Computed values

orthorhombic In₄AlP₄Bi (Imm2) / PET-OMAD-S (machine-learned potential) / VRH shear modulus G 23.19 GPa / aggregate Young's modulus Y (VRH) 61.57 GPa / Poisson's ratio (Voigt–Reuss–Hill average) 0.328 / polycrystalline longitudinal sound velocity 4.186 km/s / S-wave velocity of the polycrystalline material 2.120 km/s / Debye temperature derived from elastic moduli 237.7 K
CuGa3P2Se2 (P-4m2) / PBEsol / C13 59.83 GPa / C33 113.2 GPa / C44 50.22 GPa / Poisson's ratio (Voigt–Reuss–Hill average) 0.283 / polycrystalline longitudinal sound velocity 5.139 km/s / S-wave velocity of the polycrystalline material 2.829 km/s
monoclinic Zn₂Mg₂Sr₂Si₃Ge (C2), fixed Sr₂Mg₂Au₂Si₃Ge cell / r2SCAN / D(E) averaged from about 0.2 eV below to about 0.2 eV above E_F 0.235 states/eV per atom
hexagonal iron monogermanide (P6/mmm), (10-10)-plane biaxial strain: -3% / r2SCAN / D(E) averaged from about 0.2 eV below to about 0.2 eV above E_F 0.551 states/eV per atom / spin polarization near the Fermi level -4.29 % / highest spin magnetic moment among all atomic sites 2.260 μB / ΔE vs. the undeformed cell 21.51 meV per atom / mean biaxial stress (tension positive) -8.322 GPa [measured: unstrained FeGe (hexagonal, P6/mmm): ordered moment 1.7 μB (for Fe, neutron diffraction)]
Li2BaCaAs2 (P-3m1), on the lattice of Li2BaCaP2 / LDA (remark: without LO-TO splitting) / top zone-centre optical mode 443 cm⁻¹
Mg2NiAg3 (R-3m) / HSE06 / lowest ω_opt(Γ) (< 0 if imaginary) -45.11 cm⁻¹
V2Mn3 (Fmmm) / r2SCAN / volume per atom 11.4 Å3/atom
tetragonal NiFe₂Ti₃ (P4/mmm) / PBEsol / D(E) averaged from about 0.4 eV below to about 0.4 eV above E_F 0.876 states/eV per atom / highest Γ-point phonon frequency of the simulation cell 326.2 cm⁻¹
ScLaPt2Al2 (P-3m1), at 4 GPa / vdW-DF3-opt1 / volume per atom 19.1 Å3/atom
tetragonal Be₂NaRbP₂ (P4mm) / PET-MAD-S 1.6 (machine-learned potential) / C44 3.55 GPa / Poisson's ratio (Voigt–Reuss–Hill average) 0.280 / polycrystalline longitudinal sound velocity 4.317 km/s / S-wave velocity of the polycrystalline material 2.385 km/s / Debye temperature derived from elastic moduli 289.7 K
trigonal B₂NP (P3m1), +3% (10-10) biaxial strain, out-of-plane dimension fixed / HSE06 / theoretical min. direct gap 1.458 eV / ΔE vs. the undeformed cell 29.07 meV per atom / mean biaxial stress (tension positive) 16.99 GPa
tetragonal Au₂Ca₂SeTeF₂ (P4mm) / PBEsol (remark: without LO-TO splitting) / top zone-centre optical mode 290 cm⁻¹
tetragonal KRbS (P4₂/mmc) / MS-B86bl / volume per atom 39.2 Å3/atom
Sc4BSe3 (Cmmm) / r2SCAN / D(E) averaged from about 0.2 eV below to about 0.2 eV above E_F 0.283 states/eV per atom
trigonal SnKSb (P3m1) / M06-SX / theoretical min. direct gap 0.709 eV
PtRhB2 (I-4m2), at 3 GPa / r2SCAN / lowest ω_opt(Γ) (< 0 if imaginary) 120.3 cm⁻¹